Computed values

1. alpha-Al$_2$O$_3$ in R-3c, carbon–nitrogen defect pair (C$_{O}$–N$_{O}$), charge -1, atom: N with 3 Al at 1.83 to 1.91 Å and 1 C at 1.85 Å, part of the defect: r2SCAN ΔSCF (remark: such values missed their lab check) N 1s core-level binding energy shift relative to substitutional N on the O site in charge state -1 1.24 eV, N 1s BE shift due to initial-state effects, relative to the N-on-O defect at q = -1 1.81 eV, final-state relaxation contribution to the N 1s BE shift (reference: N on the O sublattice at charge -1) -0.57 eV
2. gas-phase electron-impact dissociative ionization e + AsFCl → AsF⁺ + Cl + 2e: PBE0-D3(BJ)//ωB97X-D3(BJ) (remark: not checked against measurements) E$_{th}$ (thermochemical, 0 K) 12.75 eV
3. β-Si$_3$N$_4$(0001) (6.0 NH$_2$/nm², 6.0 NH/nm²), N atom (in C3H12HfN3; bonded to 2 H and Hf; one of 2 alike) of the adsorbed product of the step N-Hf(NH2)(NEtMe)2* + NH3 → N-Hf(NH2)2(NEtMe)* + HNEtMe (earlier: Hf(NEtMe)4 binds at N-H and loses NEtMe as HNEtMe, then NH3 replaces the grafted group's NEtMe with NH2, releasing HNEtMe), areal coverage of 0.67 per square nanometer: r2SCAN on r2SCAN+rVV10 geometries (remark: the product may have lower forms) Bader charge on N in the ground state -1.40 e, Bader atomic charge q(N) in the core-hole final state, hole charge counted -1.27 e, Bader electrons gained by the adsorbate upon core-hole creation (overestimates the charge transfer) 0.16, initial-state N 1s CLS range over like atoms (max − min) 0.08 eV
4. Σ3 (112)[1-10] symmetric tilt grain boundary in rock-salt TiC: LAK + Landauer transport (remark: the same calculation in r2SCAN missed its lab check on pure metals' clean boundaries) ASR (area-specific resistance) 31.0 fΩ m², average reflection probability R 91.1 %, Landauer conductance per unit cross-sectional area 0.02941 ×10¹⁵ S/m²
5. vacancy-compensated Mg-doped Pca2₁ HfO$_2$, Mg on 3.12% of cation sites and vacancies on 1.56% of O sites, ε$_{xx}$ = ε$_{yy}$ = +1% referred to the polar phase's (001) plane, this phase's own lowest-energy orientation, one SQS realization, Hf$_{31}$MgO$_{63}$: r2SCAN+rVV10 (remark: not checked against measurements) smallest of the three pseudocubic lattice parameters 4.994 Å, intermediate pseudocubic lattice parameter 5.065 Å, longest pseudocubic lattice parameter 5.275 Å
6. a-InGaZnO$_4$ at a low density of 4.75 g/cm³, In atom (bonded to 5 O at 2.01 to 2.27 Å), pristine structure from quench run 4: r2SCAN (remark: such values missed their lab check, which had only other elements; a learned potential made the glass) QCC C_Q for In-115 -193 MHz, asymmetry η$_Q$ of the quadrupole coupling tensor 0.62
7. zinc-blende AlAs in F-43m, indium-for-aluminum substitution, charge state 0, 1×10²⁰ defects per cm³: HSE06 (partly with r2SCAN force constants) + T-matrix and Boltzmann transport (remark: the same calculation in r2SCAN missed its lab check) average inverse phonon lifetime due to defects at 0.5 THz 0.025 ns⁻¹, average inverse phonon lifetime due to defects at 1 THz 0.66 ns⁻¹, average inverse phonon lifetime due to defects at 1.5 THz 10 ns⁻¹, average inverse phonon lifetime due to defects at 2 THz 170 ns⁻¹, average inverse phonon lifetime due to defects at 3 THz 46 ns⁻¹, average inverse phonon lifetime due to defects at 4 THz 39 ns⁻¹
8. the reaction MoO(OH)Cl2* + H* → MoOCl2* + H2O* on Mo(111): harmonic transition-state theory on RPBE//rev-vdW-DF2 (remark: the saddle is only one stage's, and another may be higher; DFT didn't follow the whole path) log10 k$_{fwd}$ (s⁻¹ per site, unit coverages) at 200 °C -4.0, log10 k$_{fwd}$ (s⁻¹ per site, unit coverages) at 300 °C -0.9, log10 k$_{fwd}$ (s⁻¹ per site, unit coverages) at 400 °C 1.2, log10 of the backward rate constant in site⁻¹ s⁻¹ at 300 °C and unit coverages 3.6
9. Σ33 (225)[1-10] symmetric tilt grain boundary in diamond-cubic Si: PBEsol (remark: from thin grains and few k-points, so it can be tenths of an eV off) highest occupied state energy referenced to the bulk valence-band maximum -0.08 eV, lowest empty level referenced to the bulk CBM 0.07 eV
10. aqueous [Pd(NO3)(H2O)3]⁺, square planar, singlet, ligand bound by 1 O; ligand, in any protonation state: nitrate: B3LYP-D4/C-PCM with no outer waters bond distance d(O–H) for the H with the most positive atomic charge 0.975 Å, zero-point vibrational energy 244.6 kJ mol⁻¹, coordination number of palladium 4
11. Co(0001) with 1.2×10¹⁴ Cl/cm² on its terrace, etch step *CoCl + *Cl → CoCl2(g) (the Co is an adatom, and takes Cl from the terrace), 0.84 nm² slab cell: transition-state theory on r2SCAN+rVV10 (remark: not checked against measurements; a higher saddle may lie on the way; the products lie above the transition state) lg(k/s⁻¹) for passage over the barrier at 25 °C 7.6, lg(k/s⁻¹) for passage over the barrier at 250 °C 9.8, lg(k/s⁻¹) for passage over the barrier at 600 °C 11.0
12. reaction Ti(CH3)* + H* → Ti* + CH4* on Si-terminated C49-TiSi2(021) (axes a < c < b): RPBE//rev-vdW-DF2 (remark: the saddle is only one stage's, and another may be higher; DFT didn't follow the whole path) ΔE‡ from the separately adsorbed reactants 0.77 eV
13. LaNi$_2$Si in R-3m, single-crystalline, (10-10) top surface, in-plane current with I ⟂ [-12-10], specularity parameter p = 0 at all surfaces: r2SCAN + a Boltzmann size-effect model (remark: not checked against measurements; its bulk resistivity comes from a calculation that missed its lab check) ρ$_{film}$ (5 nm, 295 K) 70.7 μΩ·cm, ρ$_{film}$ (10 nm, 295 K) 59.1 μΩ·cm, ρ$_{film}$ (20 nm, 295 K) 52.5 μΩ·cm
14. TaSi$_2$ in P6$_2$22, copper diffusing by the vacancy mechanism, substitutional on the Si site, paired with V_Si: r2SCAN Q$_B$(Cu, TS) from Bader charge analysis -0.15 e, magnetic moment of Cu at the transition state 0.0 μ_B, transition-state relaxation volume 1.2 Å3, shortest Cu-Ta interatomic distance at the saddle point 2.54 Å, shortest Cu-Si interatomic distance at the saddle point 2.55 Å
15. the reaction HCl* → Cl* + H* on N-terminated ε-TaN(10-11): harmonic transition-state theory on optB88-vdW//rev-vdW-DF2 (remark: the same calculation in rev-vdW-DF2 missed its lab check on barriers; no saddle, as the path falls straight to the products; a reactant or product has no intact minimum) log10 of the backward rate constant in site⁻¹ s⁻¹ at 300 °C and unit coverages -9.5
16. amorphous ZrO2 on amorphous SiO2, O atom (bonded to 3 Zr at 2.08 to 2.11 Å; 4.3 Å into the amorphous ZrO2 from the interface) in a stack: PBEsol ΔSCF on HSE06 geometries (remark: atoms' shifts narrowly missed their lab check; one small model of the interface) oxygen 1s binding energy minus its average over the interior of the amorphous ZrO$_2$ layer -0.38 eV, initial-state O 1s core-level shift with respect to the average line position inside the a-ZrO$_2$ -0.35 eV, ΔBE(O 1s) from final-state screening (vs. a-ZrO$_2$ interior average) -0.03 eV
17. a shorted capacitor of polar (Pca21) Hf0.5Zr0.5O2 (001) between Ti-ended TiN(111) electrodes, 8 cation planes thick, ordered alloy, rock-salt TiN strained to fit the film, abrupt single-domain model, polarization counted from cubic fluorite, with 1/2 O removed for each outermost cation at its top interface, polarized away from the top interface: r2SCAN+rVV10 (remark: not checked against measurements; the film became distorted at an interface) out-of-plane zero-field polarization of the structure at the film center, relative to cubic fluorite 47.4 μC/cm2, electric displacement field at the center of the film 46.0 μC/cm2, out-of-plane strain at the film centre with respect to bulk constrained to the same in-plane lattice 0.3 %, average out-of-plane polar cation–anion displacement in the bulk 0.29 Å
18. bare W(110), MoCl5 adsorbed on a full inhibitor layer of butylphosphonic acid (bound by BuPO3H2 → PC4H10O3* + ½ H2; 5.4 per nm²), less one molecule per cell,, 1.48 nm² cell: r2SCAN+rVV10 (remark: not checked against measurements; the adsorbed precursor is ionized, so this holds only at about one per cell; the reference layer relaxed to a lower form) adsorption energy for molecular (undissociated) adsorption, negative if favorable -2.66 eV
19. gaseous HfOF2, name: difluorooxohafnium: binary-encounter-Bethe (BEB) theory on Hartree-Fock orbitals with an ωB97M-V threshold (remark: not checked against measurements; Hartree-Fock's electronic state may differ from DFT's) total cross section for ionization by electron impact at 100 eV 7.32 Å², total cross section for ionization by electron impact at 200 eV 6.50 Å², total cross section for ionization by electron impact at 500 eV 4.19 Å², total cross section for ionization by electron impact at 1000 eV 2.64 Å²
20. hydrolytic Si–N scission mediated by aqueous HF in a Si(NH$_2$)$_3$-N(SiH$_3$)$_2$ cluster representing silicon nitride, 3 additional explicit water molecules, 1 M etchant, associative mechanism: ωB97M-V/SMD//B3LYP-D4 (remark: this method missed its lab check) electronic energy of the sixth intermediate relative to the separated reactants (adduct) -104.6 kJ/mol, electronic energy of the seventh transition state relative to the separated reactants (Si-N breaks) -94.8 kJ/mol, ΔE$_{elec}$ of the product complex vs. separated reactants -164.8 kJ mol⁻¹
21. GeH$_4$ on the Ti-ended clean TiN(111) slab, coverage 1.08 per nm², reacted: split into GeH (on Ti) and 3 × H (on Ti), 3 Ge-H bonds opened: RPBE (remark: may include a change of the slab's magnetic state; the slab's magnetism is unchecked) min. d(Ge–Ti), adsorbate Ge to surface Ti 2.61 Å
22. gas-phase proton-transfer reaction Ni(CH$_2$CHCH$_2$)$_2$ + N$_2$H$_4$ → Ni(CH$_2$CHCH$_2$)(NH$_2$NH) + CH$_3$CHCH$_2$: transition-state theory with Eckart tunneling on ωB97M-V//ωB97X-D3(BJ) (remark: this method missed its lab check on rates) log10 P$_{rxn}$ (per collision, T = 100 °C, high-pressure limit) -14.4, log10 P$_{rxn}$ (per collision, T = 200 °C, high-pressure limit) -12.5, log10 P$_{rxn}$ (per collision, T = 300 °C, high-pressure limit) -11.2, log10 P$_{rxn}$ (per collision, T = 400 °C, high-pressure limit) -10.2
23. hydroxylated monoclinic HfO2(-111), with 2.3 terminal OH and 2.3 bridging OH per nm², N atom (in C8H25N4Sn; bonded to 2 C and Sn) of reacted Sn(NMe2)4 (turned into C8H25N4Sn (with H from the slab, on Hf and O)), coverage 0.76 per nm²: r2SCAN+rVV10 (remark: other products may be lower) r(N-C) 1.44 Å, r(N-Sn) 2.07 Å, Δz above the uppermost heavy atom of the adsorbate-free surface 3.1 Å
24. reaction Ru(EtCp)(dmpd)* → Ru(dmpd)* + (EtCp)* on Ru(0001) precovered with 5.0 H per nm², 1.59 nm² cell, dmpd: 2,4-dimethylpentadienyl: harmonic transition-state theory on rev-vdW-DF2 (remark: this method missed its lab check on clean surfaces' barriers; the search may have missed a lower arrangement of the layer; any barrier to entering the layer is left out; DFT didn't follow the whole path; the saddle is mainly another motion than the bond's breaking; may be too fast, as any rise to the separated fragments isn't counted) log10 of the reactive uptake coefficient at 300 °C, excluding site blocking by the layer -0.8
25. bare NiAl(110), surface Al atom (bonded to 6 Ni and 4 Al, and to F of the adsorbate; 0.1 Å above the adsorbate-free surface's top heavy atom; one of 2 alike) beside reacted F2 (split into 2 × F (on Al)), coverage 1.08 per nm²: RPBE ΔSCF on r2SCAN+rVV10 geometries (remark: its lab check passed, but had no case like this; other products may be lower) Al 2p3/2 core-level shift with respect to the substrate line 0.49 eV
26. gas-phase dissociative electron attachment e⁻ + InMe(NH2)2 → In(NH2)2⁻ + CH3: CCSD(T)//ωB97X-D3(BJ) (remark: not checked against measurements) E$_{th}$ (thermochemical, 0 K) 0.88 eV
27. MgO in Fm-3m, stretched along [111], otherwise unconstrained: PBEsol (remark: past the first instability in r2SCAN) true stress σ at a tensile strain of 17.5% 50.1 GPa, true stress σ at a tensile strain of 20% 55.0 GPa, true stress σ at a tensile strain of 22.5% 59.2 GPa, true stress σ at a tensile strain of 25% 62.8 GPa, true stress σ at a tensile strain of 27.5% 65.8 GPa, true stress σ at a tensile strain of 30% 68.2 GPa
28. hafnon (HfSiO$_4$), nitrogen–vacancy defect pair (N$_{O}$–V$_{O}$), Q = 0, S = 1/2, point group ~Cs: HSE06 (remark: this charge is never the stable one) integrated spin density summed over all Hf sites 0.17 electrons, integrated spin density summed over all N sites 0.11 electrons, integrated spin density summed over all O sites 0.24 electrons, integrated spin density summed over all Si sites 0.47 electrons
29. Ni$_2$Si (1 0 1) in Pnma, outer planes as cut: Ni/Si/Si/Ni at depths of 0.0/0.3/1.1/1.3 Å, axes: 5.0 × 3.7 × 7.0 Å: r2SCAN+rVV10//rev-vdW-DF2 (remark: not checked against measurements) electron work function 4.5 eV; vs observed: Ni2Si (Pnma): work function 4.94 eV
30. 4H-SiC (P63mc) doped with phosphorus to 1.0×10²¹ cm⁻³ (2.08% of the silicon sites), uncharged dopants in a regular array, each on a quasi-cubic site next to 4 carbon atoms, r2SCAN lattice as before doping, 3m symmetry at the dopant, SOC ignored: LAK on r2SCAN geometries (remark: not checked against measurements; another form is close in energy, and other methods may prefer it) carrier group velocity at the Fermi surface divided by that of the pristine host band, corrected for the array's zone folding 0.98, Bloch spectral weight of the unfolded band at the Fermi level E$_F$ 97 %, fraction of the band's weight on phosphorus at the Fermi surface 4.3 %, contribution of the replaced host atom to the band at the Fermi surface before doping 1.3 %
31. one NO molecule on free-standing monolayer h-BN with a triangular nine-atom hole (six B and three N) whose 9 rim atoms each carry one H: r2SCAN+rVV10 (remark: r2SCAN+rVV10 missed its lab check on the few such cases measured; only a gas that has settled in a well meets a barrier) permeation transition-state energy relative to the gas phase -0.064 eV
32. reactant complex of the gas-phase ligand exchange Ni(CH2CHCH2)Cp + Al(CH3)3 → Ni(CH2CHCH2)(CH3) + Al(CH3)2Cp, in the singlet electronic state: PBE0-D3(BJ)//ωB97X-D3(BJ) (remark: not checked against measurements) H$_{rel}$ (298 K, separated reactants as zero) -26.6 kJ mol⁻¹